Calculated properties

antifluorite Rh₂P by the RPA on a second structure type (on r2SCAN's orbitals) => relative energy of the rutile phase in the random-phase approximation 387 meV atom⁻¹, unsigned energy difference vs. the rutile (C4) structure type within the RPA 387 meV atom⁻¹
fluorite-type Ga₂Au by the RPA on a second structure type (on r2SCAN's orbitals) => relative energy of the rutile phase in the random-phase approximation 190 meV atom⁻¹, unsigned energy difference vs. the rutile (C4) structure type within the RPA 190 meV atom⁻¹
In₂Pd (space group Fm3̄m, #225) by the RPA on a second structure type (on r2SCAN's orbitals) => relative energy of the rutile phase in the random-phase approximation 199 meV atom⁻¹, unsigned energy difference vs. the rutile (C4) structure type within the RPA 199 meV atom⁻¹
Mg2Si (space group Fm-3m) by the RPA on a second structure type (on r2SCAN's orbitals) => relative energy of the rutile phase in the random-phase approximation 220 meV atom⁻¹, unsigned energy difference vs. the rutile (C4) structure type within the RPA 220 meV atom⁻¹
Sn₂Ni (space group Fm3̄m, #225) by the RPA on a second structure type (on r2SCAN's orbitals) => relative energy of the rutile phase in the random-phase approximation 93 meV atom⁻¹, unsigned energy difference vs. the rutile (C4) structure type within the RPA 93 meV atom⁻¹
PoO₂ (space group Fm3̄m, #225) by the RPA on a second structure type (on r2SCAN's orbitals) => relative energy of the rutile phase in the random-phase approximation 48 meV atom⁻¹, unsigned energy difference vs. the rutile (C4) structure type within the RPA 48 meV atom⁻¹
fcc YH₂ by the RPA on a second structure type (on r2SCAN's orbitals) => relative energy of the rutile phase in the random-phase approximation 297 meV atom⁻¹, unsigned energy difference vs. the rutile (C4) structure type within the RPA 297 meV atom⁻¹
β-PbF₂ by the RPA on a second structure type (on r2SCAN's orbitals) => relative energy of the rutile phase in the random-phase approximation 100 meV atom⁻¹, unsigned energy difference vs. the rutile (C4) structure type within the RPA 100 meV atom⁻¹